LAK on r²SCAN geometries predicts that an O atom (neighbours Ga at 1.87 Å (which has 3 O), Zn at 1.98 Å (4 O), Zn at 2.01 Å (4 O), Zn at 2.11 Å (6 O); 2.68 Å from the defect) at an O vacancy (charge +1; the missing O was bonded to 1 In, 1 Ga and 1 Zn; nearest metals Ga at 1.7 Å, Zn at 2.1 Å, In at 2.2 Å, Zn at 2.8 Å and Zn at 3.0 Å) in InGaZnO4 (amorphous) (remark: not checked against measurements; a learned potential made the glass; this form is never the stable one in HSE06) has a ¹⁷O isotropic hyperfine coupling constant of -35.6 MHz, a smallest-magnitude principal component of the oxygen-17 hyperfine interaction of -25.8 MHz, a principal ¹⁷O hyperfine coupling constant of intermediate magnitude of -25.9 MHz and a ¹⁷O HFC tensor principal value of greatest magnitude of -55.2 MHz.
r²SCAN+rVV10//rev-vdW-DF2 gives the reaction Ru(Me-amd)2(CO)2* + H* → Ru(Me-amd)(CO)2* + HMe-amd* on Ru(0001) precovered with 10.1 H per nm² (1.59 nm² cell, HMe-amd: N,N'-dimethylacetamidine, Me-amd: N,N'-dimethylacetamidinate) (remark: the same calculation in rev-vdW-DF2 missed its lab check on clean surfaces' barriers; the search may have missed a lower arrangement of the layer; the clean surface's value is doubtful; the barrier may be too low, as DFT didn't follow the whole path; DFT didn't follow the whole path; the clean surface's cell may differ in width) a ΔEa,app (covered − clean), with gas-phase reference states of 0.82 eV.
r²SCAN+rVV10//rev-vdW-DF2 predicts that dissociation of adsorbed Mo(cyclo[C(CHCH3)CHCHCHCHCH]) into Mo* and cyclo[C(CHCH3)CHCHCHCHCH]* on Mo(111) (remark: this method puts whole depositions too far uphill) has a ΔEr (each adsorbed species calculated separately) of 0.22 eV.
harmonic transition-state theory on rev-vdW-DF2 gives the elementary step Al(C2H5)2(CH3O)* + * → Al(C2H5)(CH3O)* + C2H5* on Al-terminated Al3Ta(110) (remark: this method missed its lab check on barriers; an earlier saddle may be higher; no saddle, and the path may rise further) a log10 kf(200 °C) in s⁻¹ of 12.3, a log10 kf(300 °C) in s⁻¹ of 12.7, a log10 kf(400 °C) in s⁻¹ of 13.0, a base-10 logarithm of the per-site reverse rate constant in s⁻¹ at 300 °C and unit coverages of 13.1 and a log10 of the reactive sticking probability at 300 °C of 0.0.